Computed values

compound & space group & case & method & result & expt. \\
\hline
indium niobium oxide (InNb2O6) & P42/mnm, tetragonal & - & DFT (r2SCAN) & mass density 6.04 g/cm³; decomposition energy ΔEd (compound minus competing phases) 73 meV per atom; D(EF) 0.06 per eV per atom & - \\
In2Sn2Te3 & R-3m & - & vdW-DF-cx & mass density 6.55 g/cm³; D(EF) 0.298 per eV per atom & - \\
MgGe2B12 & C2/m, monoclinic & - & r²SCAN+rVV10 & mass density 3.45 g/cm³; decomposition energy ΔEd (compound minus competing phases) 2 meV per atom; E_coh 5.80 eV per atom & - \\
La2MgO4 & Pbam & - & DFT (r2SCAN) & mass density 5.96 g/cm³; decomposition energy ΔEd (compound minus competing phases) 187 meV per atom; E_coh 6.28 eV per atom & - \\
Cs3(P2O2F10)(PF6) & P-1, triclinic & - & r²SCAN+rVV10 & mass density 3.70 g/cm³; decomposition energy ΔEd (compound minus competing phases) 65 meV per atom; E_coh 4.22 eV per atom & - \\
cadmium scandium oxide (CdSc2O4) & Fd-3m, cubic & - & DFT (r2SCAN) & mass density 4.86 g/cm³; decomposition energy ΔEd (compound minus competing phases) 2 meV per atom; E_coh 6.04 eV per atom & - \\
ordered AgMg2.5Cd1.5I9 & P1, triclinic & - & r²SCAN+rVV10 & mass density 5.08 g/cm³; decomposition energy ΔEd (compound minus competing phases) 12 meV per atom; E_coh 2.54 eV per atom & - \\
GeAs & P4/m & no spin & DFT (r2SCAN) & mass density 3.71 g/cm³; E_coh 3.40 eV per atom & GeAs (tetragonal high-pressure phase (distorted NaCl), quenched, I4mm): density 6.1 g/cm³ (X-ray density) \\
NaPb2LaSnSe5 & P1, triclinic & - & DFT (r2SCAN) & mass density 6.27 g/cm³; decomposition energy ΔEd (compound minus competing phases) 15 meV per atom; E_coh 3.81 eV per atom & - \\
BiAsO3 & P21/m, monoclinic & - & r²SCAN+D4 & mass density 7.82 g/cm³ & - \\
Ni6Be5Zn3 intermetallic & P4/mmm, tetragonal & - & DFT (r2SCAN) & mass density 7.15 g/cm³; decomposition energy ΔEd (compound minus competing phases) 24 meV per atom; E_coh 4.02 eV per atom; D(EF) 0.35 per eV per atom & - \\
half-Heusler LiAlGe & - & - & DFT (r2SCAN) & mass density 3.33 g/cm³; decomposition energy ΔEd (compound minus competing phases) -153 meV per atom; E_coh 3.37 eV per atom & - \\
V2BC & Cmcm, orthorhombic & - & DFT (r2SCAN) & mass density 5.69 g/cm³; decomposition energy ΔEd (compound minus competing phases) 46 meV per atom; E_coh 6.51 eV per atom; D(EF) 0.49 per eV per atom & - \\
orthorhombic NiGe & Pnma & - & DFT (r2SCAN) & mass density 8.20 g/cm³; decomposition energy ΔEd (compound minus competing phases) -38 meV per atom; E_coh 4.52 eV per atom; D(EF) 0.29 per eV per atom & - \\
calcium chromium oxide (CaCr2O4) & Fd-3m, cubic & - & r²SCAN+U & mass density 4.21 g/cm³; decomposition energy ΔEd (compound minus competing phases) 67 meV per atom & CaCr2O4 (β, Pnma): density 4.87 g/cm³ \\
BiZr2O2 & I4/mmm & - & DFT (r2SCAN) & mass density 8.63 g/cm³; decomposition energy ΔEd (compound minus competing phases) 67 meV per atom; E_coh 6.24 eV per atom; D(EF) 0.30 per eV per atom & - \\